Compound; Case; Method; Remark; E_m for migration 10 Å away from the lowest-energy site [eV]
Cu atom inserted into amorphous Hf2Si2O5N2; charge 0, mean over cells; r²SCAN+rVV10 on r²SCAN geometries; "not checked against measurements; a learned potential made the glass; charge or spin leaves the guest in some cells"; 1.64